Computed values

1. Li₂SiF₆ (P3̄1m, No. 162): r2SCAN0 theoretical direct gap Eg^dir 12.96 eV, crystallographic density Dx 3.26 g/cm^3, E_compound − E_competing phases 28 meV per atom; vs lab value: Li2SiF6 (hexagonal, P321): density 2.8 g/cm³
2. wurtzite MgTe: r2SCANh theoretical direct gap Eg^dir 3.65 eV, theoretical band gap including spin-orbit coupling 3.39 eV, crystallographic density Dx 3.75 g/cm^3, E_compound − E_competing phases -542 meV per atom; vs lab value: band gap 3.49 eV (β, wurtzite, direct), density 3.85 g/cm³ (wurtzite)
3. Ag₂BaPbSe₄ (I222, No. 23): hybrid DFT (HSE06) theoretical direct gap Eg^dir 0.16 eV
4. TlSrTaO4 (P4/nmm): hybrid DFT (HSE06) theoretical direct gap Eg^dir 3.71 eV, crystallographic density Dx 7.97 g/cm^3, E_compound − E_competing phases 56 meV per atom
5. Na₂NiAs₂ (Cmcm, No. 63): hybrid DFT (HSE06) theoretical direct gap Eg^dir 0.70 eV
6. ordered Cs₁.₅Rb₀.₅Se (Pmc2₁, No. 26): hybrid DFT (HSE06) theoretical direct gap Eg^dir 2.91 eV
7. Tl3Fe5O9 (P-1): DFT (r2SCAN) theoretical direct gap Eg^dir 0.52 eV
8. LaBr₃ (R3̄, No. 148): hybrid DFT (HSE06) theoretical direct gap Eg^dir 5.38 eV; vs lab value: LaBr3 (P63/m): band gap 5.3 eV
9. PbAl2O4 (Amm2): DFT-PBE theoretical direct gap Eg^dir 3.45 eV
10. PbMgSc2O5 (Cmcm): DFT-PBEsol theoretical direct gap Eg^dir 3.39 eV
11. ZrTi₂N₃I₃ (Pmmn, No. 59): hybrid DFT (HSE06) theoretical direct gap Eg^dir 1.06 eV
12. KTaS₃ (P6₃mc, No. 186): HSEsol theoretical direct gap Eg^dir 0.66 eV, theoretical band gap including spin-orbit coupling 0.66 eV, crystallographic density Dx 4.21 g/cm^3, E_compound − E_competing phases 48 meV per atom